First-principles data

Q: What does rev-vdW-DF2 give for CH3CH2CH3(ads) → CH3CH2CH2(ads) + H(ads) on the Ir(211) surface?
A: The breaking C-H bond distance at the TS is 1.50 Å, the magnitude of the TS imaginary frequency with the slab atoms held fixed is 808 1/cm, the q_Bader(ads) at the TS is 0.08 e and the zero-point vibrational energy correction to the forward reaction barrier is -0.10 eV.

Task: estimate the rev-vdW-DF2 result for CH2C(C)CH2(ads) → CH2C(C)CH(ads) + H(ads) on the Ru(10-11) surface.
Answer: breaking C-H bond distance at the TS 1.63 Å, magnitude of the TS imaginary frequency with the slab atoms held fixed 877 1/cm, q_Bader(ads) at the TS -0.94 e and zero-point vibrational energy correction to the forward reaction barrier -0.15 eV

Task: estimate the rev-vdW-DF2 result for CH3OH(ads) → CH2OH(ads) + H(ads) on the Rh(211) surface.
Answer: breaking C-H bond distance at the TS 1.45 Å, magnitude of the TS imaginary frequency with the slab atoms held fixed 803 1/cm, q_Bader(ads) at the TS 0.02 e and zero-point vibrational energy correction to the forward reaction barrier -0.16 eV

Task: estimate the rev-vdW-DF2 result for CH3NCH2(ads) → CH3NCH(ads) + H(ads) on the Mo(321) surface.
Answer: breaking C-H bond distance at the TS 1.51 Å, magnitude of the TS imaginary frequency with the slab atoms held fixed 985 1/cm, q_Bader(ads) at the TS -0.90 e and zero-point vibrational energy correction to the forward reaction barrier -0.12 eV

Task: estimate the rev-vdW-DF2 result for CH3N(ads) → CH2N(ads) + H(ads) on the W(110) surface.
Answer: breaking C-H bond distance at the TS 1.56 Å, magnitude of the TS imaginary frequency with the slab atoms held fixed 936 1/cm, q_Bader(ads) at the TS -1.05 e and zero-point vibrational energy correction to the forward reaction barrier -0.13 eV